{"compound": "TiTaC", "space_group": "P-1", "method": "r2SCAN", "ρ_calc [g/cm³]": 9.90, "cohesive energy Ec [eV/atom]": 7.46, "total density of states (TDOS) at EF [per eV per atom]": 0.497}
{"compound": "Ru3Pt2ZnO12", "space_group": "Cmm2, no. 35", "method": "r2SCAN", "ρ_calc [g/cm³]": 8.23, "formation energy with respect to competing phases [meV per atom]": 6, "cohesive energy Ec [eV/atom]": 4.66, "total density of states (TDOS) at EF [per eV per atom]": 0.28}
{"compound": "YNiO3", "space_group": "P21/c", "method": "r2SCAN+U", "ρ_calc [g/cm³]": 6.13, "formation energy with respect to competing phases [meV per atom]": -20}
{"compound": "Al4SiC4", "space_group": "P63mc", "method": "r2SCAN", "ρ_calc [g/cm³]": 3.04, "formation energy with respect to competing phases [meV per atom]": 149, "cohesive energy Ec [eV/atom]": 5.59, "experimental value": "density = 3.03 g/cm³ (hexagonal)"}
{"compound": "OsSbAs", "space_group": "Pmn21", "method": "r2SCAN+rVV10", "ρ_calc [g/cm³]": 11.20, "formation energy with respect to competing phases [meV per atom]": 21, "cohesive energy Ec [eV/atom]": 4.97}
{"compound": "SbAs3Se6", "space_group": "P21/m", "method": "r2SCAN+rVV10", "ρ_calc [g/cm³]": 5.31, "formation energy with respect to competing phases [meV per atom]": 27, "cohesive energy Ec [eV/atom]": 2.97}
{"compound": "InBiSe3", "space_group": "P321, no. 150", "method": "r2SCAN+rVV10", "ρ_calc [g/cm³]": 6.57, "formation energy with respect to competing phases [meV per atom]": 18, "cohesive energy Ec [eV/atom]": 3.20}
{"compound": "Mg2Ag2O3", "space_group": "R-3m, no. 166", "method": "r2SCAN", "ρ_calc [g/cm³]": 6.55, "formation energy with respect to competing phases [meV per atom]": 65, "cohesive energy Ec [eV/atom]": 4.22, "total density of states (TDOS) at EF [per eV per atom]": 0.31}
{"compound": "H2SiCO", "space_group": "P-62m", "method": "r2SCAN+rVV10", "ρ_calc [g/cm³]": 1.93, "formation energy with respect to competing phases [meV per atom]": 54, "cohesive energy Ec [eV/atom]": 5.07}
{"compound": "Rb2NaCa4CuI12", "space_group": "C2/m", "method": "r2SCAN+rVV10", "ρ_calc [g/cm³]": 3.85, "cohesive energy Ec [eV/atom]": 3.25}
{"compound": "NiMn4O5", "space_group": "I4/m", "method": "r2SCAN+U", "ρ_calc [g/cm³]": 5.63, "formation energy with respect to competing phases [meV per atom]": 23}
{"compound": "Rh2ZrMg", "space_group": "P63/mmc, no. 194", "method": "r2SCAN", "ρ_calc [g/cm³]": 7.81, "formation energy with respect to competing phases [meV per atom]": 254, "cohesive energy Ec [eV/atom]": 5.17, "total density of states (TDOS) at EF [per eV per atom]": 0.60}
{"compound": "V2Cr2Tl3KCl10F2", "space_group": "P1, no. 1", "method": "r2SCAN", "ρ_calc [g/cm³]": 4.22, "formation energy with respect to competing phases [meV per atom]": 35, "cohesive energy Ec [eV/atom]": 3.61}
{"compound": "Mg6Pt5Zn2", "space_group": "Fd-3m", "system": "no spin", "method": "r2SCAN", "ρ_calc [g/cm³]": 9.71, "cohesive energy Ec [eV/atom]": 3.89, "total density of states (TDOS) at EF [per eV per atom]": 0.279}
{"compound": "W10Ge10Si9", "space_group": "I4/mmm", "method": "r2SCAN", "ρ_calc [g/cm³]": 10.78, "cohesive energy Ec [eV/atom]": 5.59, "total density of states (TDOS) at EF [per eV per atom]": 0.17}
{"compound": "Ba5Ge4S3", "space_group": "P21/m", "method": "r2SCAN", "ρ_calc [g/cm³]": 4.53, "formation energy with respect to competing phases [meV per atom]": 61, "cohesive energy Ec [eV/atom]": 4.35}
{"compound": "NbCuF8", "space_group": "Cmmm, no. 65", "method": "r2SCAN+rVV10", "ρ_calc [g/cm³]": 4.25, "cohesive energy Ec [eV/atom]": 4.35}
{"compound": "OsCr7Pb8O32", "space_group": "P1, no. 1", "method": "r2SCAN", "ρ_calc [g/cm³]": 6.38, "formation energy with respect to competing phases [meV per atom]": 20, "cohesive energy Ec [eV/atom]": 4.72}
{"compound": "Zn3Al6SiP4Se8", "space_group": "I-4", "method": "r2SCAN", "ρ_calc [g/cm³]": 3.86, "formation energy with respect to competing phases [meV per atom]": 15, "cohesive energy Ec [eV/atom]": 3.75}
{"compound": "TcMg16Sb7N24", "space_group": "Pm, no. 6", "system": "without spin polarization", "method": "r2SCANh", "ρ_calc [g/cm³]": 4.35}
{"compound": "BiY13BaK12S25", "space_group": "P1, no. 1", "method": "r2SCAN", "ρ_calc [g/cm³]": 3.36, "formation energy with respect to competing phases [meV per atom]": 18, "cohesive energy Ec [eV/atom]": 4.87}
{"compound": "Co19Si8B4", "space_group": "C2, no. 5", "method": "r2SCAN", "ρ_calc [g/cm³]": 7.51, "formation energy with respect to competing phases [meV per atom]": -7, "cohesive energy Ec [eV/atom]": 5.23, "total density of states (TDOS) at EF [per eV per atom]": 0.29}
{"compound": "CsLaC2O6", "space_group": "C2/c, no. 15", "method": "r2SCAN", "ρ_calc [g/cm³]": 4.12, "formation energy with respect to competing phases [meV per atom]": 7, "cohesive energy Ec [eV/atom]": 5.98}
{"compound": "Bi2BaTe2O12", "space_group": "P-3, no. 147", "method": "r2SCAN+rVV10", "ρ_calc [g/cm³]": 6.34, "formation energy with respect to competing phases [meV per atom]": 154, "cohesive energy Ec [eV/atom]": 4.01}